Simulation summary

Co7Ir3 (C2/m) was studied in r²SCAN, where its resistivity times mean free path along worst axis equals 9.58 ×10⁻¹⁶ Ω m² and its spin polarisation of current equals 11 %.

Al1 C1 Sn1 Y2 (P4/mmm) was studied in r²SCAN, where its resistivity times mean free path along worst axis equals 21.5 ×10⁻¹⁶ Ω m².

Within r²SCAN, Cr1 Fe2 Ni1 (I-4m2) is found to have a resistivity times mean free path along worst axis of 12.3 ×10⁻¹⁶ Ω m² and a spin polarisation of current of 22 %.

Pt2 Rh1 Sn1 Y3 Zn2 (Amm2) was studied in r²SCAN, where its resistivity times mean free path along worst axis equals 32.2 ×10⁻¹⁶ Ω m².

Ag1 Ga2 Ni2 (P4/mbm) was studied in r²SCAN, where its resistivity times mean free path along worst axis equals 16.1 ×10⁻¹⁶ Ω m².

YScMgAg (P4mm) was studied in r²SCAN, where its resistivity times mean free path along worst axis equals 23.9 ×10⁻¹⁶ Ω m².

Ru1 Sb2 Sc6 (P-62m) was studied in r²SCAN, where its resistivity times mean free path along worst axis equals 38.9 ×10⁻¹⁶ Ω m² and its spin polarisation of current equals 19 %.

Bi1 Pd1 (Cmc2_1) was studied in r²SCAN, where its resistivity times mean free path along worst axis equals 15.5 ×10⁻¹⁶ Ω m².

Within r²SCAN, Mg1 Sc2 Zr3 (Cmcm) is found to have a resistivity times mean free path along worst axis of 29.5 ×10⁻¹⁶ Ω m² and a spin polarisation of current of 18 %.

Within r²SCAN, Ba1 Ga4 Pt2 Sr1 (Amm2) is found to have a resistivity times mean free path along worst axis of 23.2 ×10⁻¹⁶ Ω m².

Within r²SCAN, Nb5Ge3B (P63/mcm) is found to have a resistivity times mean free path along worst axis of 17.9 ×10⁻¹⁶ Ω m².

Ag2 Ba1 Ga1 Te4 (I-42m) was studied in r2SCAN+rVV10, where its resistivity times mean free path along worst axis equals 74.5 ×10⁻¹⁶ Ω m².

P2 Sb1 Sc6 Se3 (C2/m) was studied in r²SCAN, where its resistivity times mean free path along worst axis equals 41.3 ×10⁻¹⁶ Ω m².

La2 Pd1 Sn3 (Pmm2) was studied in r²SCAN, where its resistivity times mean free path along worst axis equals 52.8 ×10⁻¹⁶ Ω m².

Within r²SCAN, Ge1 Ru1 Sc2 Si1 (C2/m) is found to have a resistivity times mean free path along worst axis of 48.0 ×10⁻¹⁶ Ω m².

Within r²SCAN, Ce1 Li3 S6 U2 (C2/m) is found to have a resistivity times mean free path along worst axis of 471 ×10⁻¹⁶ Ω m² and a spin polarisation of current of 100 %.

Within r²SCAN, Ir1 Ru2 V1 (Ama2) is found to have a resistivity times mean free path along worst axis of 12.1 ×10⁻¹⁶ Ω m² and a spin polarisation of current of 16 %.

Within r²SCAN, Co1 P1 Ti2 (P2_1/m) is found to have a resistivity times mean free path along worst axis of 19.8 ×10⁻¹⁶ Ω m².

Within r²SCAN, YRuRhGa2 (I-4m2) is found to have a resistivity times mean free path along worst axis of 62.0 ×10⁻¹⁶ Ω m².

Within r²SCAN, Ni5 Sc1 Sn5 Zr4 (R3m) is found to have a resistivity times mean free path along worst axis of 129 ×10⁻¹⁶ Ω m².

Within r²SCAN, Nb3 Sc2 Si4 (P2_1/c) is found to have a resistivity times mean free path along worst axis of 30.9 ×10⁻¹⁶ Ω m².

Within r²SCAN, Sn6 Sr3 Y1 (R-3c) is found to have a resistivity times mean free path along worst axis of 47.9 ×10⁻¹⁶ Ω m².

C2 Sc9 Sn3 (P-3m1) was studied in r²SCAN, where its resistivity times mean free path along worst axis equals 40.8 ×10⁻¹⁶ Ω m² and its spin polarisation of current equals -14 %.

As1 Bi1 Sb1 (C2/m) was studied in r2SCAN+rVV10, where its resistivity times mean free path along worst axis equals 87.2 ×10⁻¹⁶ Ω m².